Simulation summary

According to DFT (r2SCAN), one W atom dissolved in the fluorosilicate dielectric (SiOF) with 7% F (q = +1 e, averaged over the simulation cells) (remark: the glass is a bond-switching model) has a Q_Bader(W) at the saddle point of the migration path of 1.03 e, a total spin moment at the transition state (TS) of the hop of 3 μB, a nearest-neighbor distance of W at the transition state of migration of 2.10 Å and an elastic strain energy of the glass network at the migration transition state of 2.47 eV.
At the optB88-vdW//rev-vdW-DF2 level, the reaction RuH2* + H* → RuH* + H2* on the Al/Ru-terminated RuAl(110) surface (remark: the same calculation in rev-vdW-DF2 missed its lab check; probably too high; only an estimate, as no saddle converged) shows an activation barrier with respect to the separately adsorbed reactants of 1.38 eV.
At the RPBE on r²SCAN geometries level, interstitially incorporated La in amorphous WSi2 (inserted into the largest voids, then relaxed, average over sites) (remark: the same calculation in r2SCAN missed its lab check; a learned potential made the glass; other atoms move most in some hops; single hops understate the barrier to diffusion) shows a single-hop diffusion barrier, easiest hop of 1.72 eV and an insertion energy at the transition state of the easiest hop, with respect to bulk La of 1.25 eV.
According to r²SCAN+rVV10, a (100) superlattice of rutile TiO2 and ZrO2 (7 and 1 cation planes in turn, stress-free, space group P2, the ideal rutile cell's axes) (remark: not checked against measurements; the rutile cell can't hold a distortion that may lower it) has an a-axis length of 4.620 Å, a b-axis length of 4.609 Å, a c lattice parameter of 2.995 Å, a Vf.u. of 31.89 Å³ and a largest deviation of α, β or γ from 90° of 0.1 degrees.
At the RPBE on r²SCAN geometries level, amorphous Ru37Ta37N26 with one Ta atom replaced by Sb (unweighted average over sites) (remark: not checked against measurements; a learned potential made the glass; some hops differ from the host atom's; only 2 sites gave a value; sites were chosen for an easy hop of the host's atom) shows an attractive interaction energy with a neighbouring Ta vacancy (negative if repulsive) of 0.39 eV.
At the PBEsol on rescaled r²SCAN geometries level, an interstitial F atom (F(i)) in NbC in Fm-3m (host C forced off its site and replaced there by F, exposed to 1 bar HF + 1 bar H2, compound formation suppressed) (remark: not checked against measurements; the defect's cell may have distorted, which slightly raises its energy) shows a log10 of the equilibrium concentration of dissolved F in atoms per host atom at 100 °C of -62.1, a log10 of the equilibrium concentration of dissolved F in atoms per host atom at 400 °C of -35.9 and a log10 of the equilibrium concentration of dissolved F in atoms per host atom at 800 °C of -23.6.
At the DFT (r2SCAN) level, F interstitial in amorphous In-Ga-O (In:Ga = 1:1) (avg. over sites) (remark: a learned potential made the glass; not checked against measurements; a lower hop is often missed; one hop doesn't show how mobile it is) shows a lowest single-hop migration barrier of F, charge -1 of 0.99 eV.
At the PBEsol on rescaled r²SCAN geometries level, the substitutional Zn-F pair (both on Cu sites) in Cu in Fm-3m (periodic simulation cell of 108 sites) (remark: not checked against measurements; only an order of magnitude, with no vibrational entropy) shows a log₁₀ K_pair at 100 °C (dilute-limit equilibrium ratio of pair concentration to the product of isolated-solute concentrations, all per host atom) of 1.8 and a log₁₀ K_pair at 400 °C (dilute-limit equilibrium ratio of pair concentration to the product of isolated-solute concentrations, all per host atom) of 1.2.
At the r²SCAN+rVV10 level, the band of the rock of CH3 bonded to C (mixed with the C-C stretch of CH3 bonded to C; the 3rd highest in wavenumber of 3 such; 2 modes per cell) at the reacting site after the step O-SiMe3* + AlMe2(OiPr) → O-AlMe(OiPr)* + SiMe4 (earlier: SiMe3(NMe2) binds at O-H and loses NMe2 as HNMe2) on α-cristobalite SiO2(101) with 4.9 single silanols per nm² (1.6 nm² cell) (remark: not checked against measurements; the product may have lower forms) shows an integrated IR absorption intensity per cell, polarised along the surface normal of 0.2 km/mol.
According to DD-PBE0, interstitial H in amorphous In-Mg oxide (In:Mg = 5:1) (remark: a learned potential made the glass; not checked against measurements; leaves out levels buried in the valence band; some of its traps are shallow in r2SCAN, and may ionise in a larger cell) has a σ over sites of the occupied KS defect-level energy (q = -1, OH beside two trapped electrons) of 0.42 eV.
According to DFT (r2SCAN), an O atom (bonded to 1 In, 1 Ga and 1 Zn; 2.63 Å from the defect) at an O vacancy holding one H (charge -1; as H on metal; the missing O was bonded to 1 Ga and 3 Zn; nearest metals Zn at 1.5 Å, Ga at 1.7 Å, Zn at 2.0 Å, Zn at 2.3 Å and Ga at 3.5 Å) in a-InGaZnO (In:Ga:Zn = 1:3:6) (remark: such values missed their lab check; a learned potential made the glass; metals trap two of the electrons, and in HSE06 such forms are almost never as stable as charge +1) has a ¹⁷O QCC (C_Q) of 5.04 MHz and an asymmetry ηQ of the quadrupole coupling tensor of 0.63.
At the DFT (r2SCAN) level, vacancy-compensated Be-doped Pca2₁ ZrO2, Be on 3.12% of cation sites and vacancies on 1.56% of O sites (ε = -2% (biaxial), (001) film, Zr31BeO63 SQS supercell, uniform P reversal along the tetragonal-mediated path) (remark: not checked against measurements) shows a ferroelectric switching barrier of 21.6 meV per formula unit, an energy of the polarization-reversed state with respect to the starting state, for a fixed dopant arrangement of 4.9 meV per formula unit and a c-axis spontaneous polarization, half the polarization change on switching of 52.9 μC/cm².